According to TASK, interstitial-type H defect near the boundary of non-crystalline ZrO$_{2}$ on non-crystalline Al$_{2}$O$_{3}$ (host a-Al$_{2}$O$_{3}$, depth from interface 1: 0.6 Å, bonded neighbors: 1 O at q = +1, 1 Al and 1 Zr at q = -1) (remark: one site in one model; the same calculation in HSE06 missed its lab check) has a (+1/-1) charge transition level above the VBM of amorphous ZrO$_{2}$ of 3.27 eV. According to HSE06, near-interface oxygen vacancy in a-ZrO$_{2}$/a-SiO$_{2}$ (0.3 Å from interface 1 in a-ZrO$_{2}$, coordinated by 1 Si and 1 Zr) (remark: one site in one model; a metastable level; a lower structure may be missing; this method missed its lab check) has a (+2/+1) charge transition level above the VBM of amorphous ZrO$_{2}$ of 4.13 eV, a (+2/+1) charge transition level below the CBM of amorphous ZrO$_{2}$ of 0.94 eV, a (+2/+1) charge transition level above the VBM of amorphous SiO$_{2}$ of 4.90 eV and a (+2/+1) charge transition level below the CBM of amorphous SiO$_{2}$ of 2.57 eV.